(10-10) Zr6ZnSb2 surface (P-62m), 19.8 Å thin film by HSE06 => theoretical bandgap 0.00 eV